{"compound": "SrSiO3", "space_group": "Pm-3m", "method": "HSE06", "softest optical mode frequency at q = 0 (negative if unstable) [cm⁻¹]": 250.3}
{"compound": "beta-gallia", "method": "PET-OMat-S (machine-learned potential)", "κl,avg (300 K) [W/mK]": 13.92, "Tr(κL)/3 at room temperature with zero isotopic mass variance [W/mK]": 14.05, "measured": "thermal conductivity = 0.2 W/(cm K) (β)"}
{"compound": "Hf2SnS4Se2", "space_group": "P-3m1", "system": "+1.8% shear strain between [0001] and [1-100]", "method": "rVV10", "strain energy [meV atom⁻¹]": 0.178, "stress in shear [GPa]": 0.129}
{"compound": "Cu2NiSnS4", "space_group": "I-4", "method": "MACE-MPA-0 (machine-learned potential)", "V/N [Å3/atom]": 19.3}
{"compound": "BaCaAg2As2", "space_group": "P-3m1, trigonal", "system": "+2% (11-20) biaxial strain, out-of-plane dimension fixed", "method": "revPBE0+SOC", "calculated lowest direct band-gap energy E_dir [eV]": 0.869, "strain energy [meV atom⁻¹]": 6.988, "avg. in-plane stress (+ = tension) [GPa]": 2.182}
{"compound": "TaAg2Cu3", "space_group": "P4mm, tetragonal", "system": "P = 4 GPa", "method": "HSE06", "calculated Eg [eV]": 0.00}
{"compound": "Ag2GeS3", "space_group": "Cc", "method": "PET-OMAD-S (machine-learned potential)", "isotropic shear modulus μ (Hill approximation) [GPa]": 16.33, "Young's modulus (Voigt–Reuss–Hill average) [GPa]": 44.94, "Hill-averaged Poisson ratio": 0.376, "polycrystalline P-wave velocity [km s⁻¹]": 4.072, "speed of sound (shear waves, polycrystal) [km s⁻¹]": 1.817, "elastic Debye temperature θD [K]": 219.4}
{"compound": "Ra2TlTaO6", "space_group": "Fm-3m, cubic", "method": "r²SCAN", "remark": "without LO-TO splitting", "highest phonon wavenumber at q = 0 (without LO–TO splitting) [cm⁻¹]": 772}
{"compound": "AlSc2Hf", "space_group": "P4/mmm, tetragonal", "method": "PBEsol", "orientationally averaged ρλ figure of merit [10⁻¹⁶ Ω m²]": 13.24, "in-plane ρ0 × λ (⊥ c) [10⁻¹⁶ Ω m²]": 12.04, "c-axis resistivity–mean free path product [10⁻¹⁶ Ω m²]": 16.56, "Hill-averaged Poisson ratio": 0.243, "polycrystalline P-wave velocity [km s⁻¹]": 5.045, "speed of sound (shear waves, polycrystal) [km s⁻¹]": 2.938}
{"compound": "Fe2BiSbO8", "space_group": "Immm, orthorhombic", "system": "uniaxial strain ∥ [100]: +0.8%", "method": "PBEsol", "V/N [Å3/atom]": 11.2}
{"compound": "BSe", "space_group": "P-3m1", "method": "rVV10", "remark": "without LO-TO splitting", "highest phonon wavenumber at q = 0 (without LO–TO splitting) [cm⁻¹]": 1009}
{"compound": "CaSc2Pt3", "space_group": "P4/mmm, tetragonal", "method": "AM05", "formation enthalpy [eV/atom]": -1.06}
{"compound": "BeZn4S4Se", "space_group": "Imm2, orthorhombic", "method": "PBEsol", "speed of sound (shear waves, polycrystal) [km s⁻¹]": 2.949, "elastic Debye temperature θD [K]": 369.1}
{"compound": "ordered GaSe0.5S0.5", "space_group": "R3m, rhombohedral", "method": "r²SCAN+D3(BJ)", "calculated Eg [eV]": 1.64}
{"compound": "ScHfZr2", "space_group": "P4/mmm, tetragonal", "method": "PBEsol", "orientationally averaged ρλ figure of merit [10⁻¹⁶ Ω m²]": 7.954, "in-plane ρ0 × λ (⊥ c) [10⁻¹⁶ Ω m²]": 7.698, "c-axis resistivity–mean free path product [10⁻¹⁶ Ω m²]": 8.521, "Hill-averaged Poisson ratio": 0.299, "polycrystalline P-wave velocity [km s⁻¹]": 4.342, "speed of sound (shear waves, polycrystal) [km s⁻¹]": 2.327}
{"compound": "zinc aluminate spinel", "system": "uniaxial strain ∥ [111]: -2.25%", "method": "PBEsol", "softest optical mode frequency at q = 0 (negative if unstable) [cm⁻¹]": 188.4, "average electronic part of the relative permittivity": 3.473, "n_avg (long-wavelength limit, mean over directions)": 1.864, "birefringence Δn (ne − no)": -0.017, "measured": "unstrained ZnAl2O4 (spinel, Fd-3m): refractive index = 1.782 (at 589 nm)"}
{"compound": "Ca2MgN2", "space_group": "C2/m", "system": "on the lattice of Ca2MnN2", "method": "r²SCAN", "remark": "without LO-TO splitting", "highest phonon wavenumber at q = 0 (without LO–TO splitting) [cm⁻¹]": 687}
{"compound": "LaIn2Ge2", "space_group": "P-3m1, trigonal", "method": "r²SCAN", "V/N [Å3/atom]": 26.1}
{"compound": "primitive-mixed CuAu copper zinc tin sulfide", "system": "under biaxial strain of -1.2% in the (001) plane", "method": "PBEsol", "softest optical mode frequency at q = 0 (negative if unstable) [cm⁻¹]": 66.38}
{"compound": "InGaSSe2", "space_group": "Cc", "method": "r²SCAN", "unit cell dimension a [Å]": 6.909, "b-axis length [Å]": 11.85, "unit cell dimension c [Å]": 6.891, "calculated density [g cm⁻³]": 4.687, "mean nearest-neighbour distance [Å]": 2.345, "conventional unit cell angle β [°]": 109.8}
{"compound": "Zn2Cu", "space_group": "P4/nmm, tetragonal", "system": "lattice fixed to that of Ag2Cu", "method": "PBEsol", "remark": "without LO-TO splitting", "highest phonon wavenumber at q = 0 (without LO–TO splitting) [cm⁻¹]": 177}
{"compound": "Ag2InGaS4", "space_group": "I-4", "method": "SCAN+rVV10", "calculated Eg [eV]": 1.05}
{"compound": "Hf2ZrVN4", "space_group": "P4mm, tetragonal", "method": "PET-OMat-S (machine-learned potential)", "remark": "not the ground state", "elastic stiffness coefficient c44 [GPa]": 92.14, "Hill-averaged Poisson ratio": 0.273, "polycrystalline P-wave velocity [km s⁻¹]": 6.362, "speed of sound (shear waves, polycrystal) [km s⁻¹]": 3.557, "elastic Debye temperature θD [K]": 525.7}
{"compound": "Pb2Mn2S3Te", "space_group": "Pm, monoclinic", "method": "HSE06", "remark": "not the ground state", "calculated Eg [eV]": 1.86}